Simulation summary

Ba3SiSe3SO (Cm) by r2SCAN+D3(BJ)-ATM (remark: doubtful) -> harmonic average of the effective mass of holes over crystal directions 0.781 m0
AuCuGa2Te2Se2 (C2) by HISS -> harmonic average of the effective mass of holes over crystal directions 0.223 m0, energy of mixing ΔE_mix (reference states: AuCuGa₂Te₄ and AuCuGa₂Se₄, both in space group I4̄2m) 11.95 meV/atom
MgCd₃S₂Te₂ (Amm2) by r2SCAN+D4 -> harmonic average of the effective mass of holes over crystal directions 0.330 m0
Rb₂AgNbO₄ (I4̄) by r2SCAN+D3(BJ)-ATM (remark: doubtful) -> harmonic average of the effective mass of holes over crystal directions 3.617 m0